Simulation summary

Formula & Case & Method & Remark & Result \\
\hline
GaAlAs2 (P-4m2) with a substitutional Si concentration of 3.4×10²⁰/cm³ (3.12% of Ga lattice sites) & ordered alloy, periodically repeated neutral dopants, lattice constants fixed at the undoped r2SCAN values, no SOC & LAK on r²SCAN geometries & not checked against measurements & cell volume times rms matrix element of the dopant potential between conduction states separated by 1.11 Å⁻¹ and lying 0.00 eV from the band edge 160 eV Å³ \\
InGaZnO4 (R3m) with [Br_O] = 7.7×10²⁰ cm⁻³ (1.56% of all O sites) & Ga and Zn in separate layers, periodic neutral dopants, site beside 1 Ga and 3 Zn, undoped r2SCAN lattice, no SOC & TASK on r²SCAN geometries & not checked against measurements & cell volume times rms matrix element of the dopant potential between conduction states separated by 0.60 Å⁻¹ and lying 1.09 eV from the band edge 7 eV Å³ \\
InGaZnO4 (R3m) with [Ti_Zn] = 4.9×10²⁰ cm⁻³ (4% of all Zn sites) & periodically doped crystal, Ga and Zn segregated by layer, neutral dopants, cell held at the pristine r2SCAN size and shape, no spin-orbit interaction & LAK on r²SCAN geometries & not checked against measurements & cell volume times rms matrix element of the dopant potential between conduction states separated by 0.50 Å⁻¹ and lying 0.80 eV from the band edge 38 eV Å³ \\
cubic BN (F-43m) with C at 1.56% of the B positions and a dopant density of 1.3 × 10²¹ /cm³ & periodic doping, neutral charge state, lattice vectors held at pristine r2SCAN values, 3m symmetry at the dopant, SOC off & TASK on r²SCAN geometries & not checked against measurements & cell volume times rms matrix element of the dopant potential between conduction states separated by 1.74 Å⁻¹ and lying 0.00 eV from the band edge 73 eV Å³ \\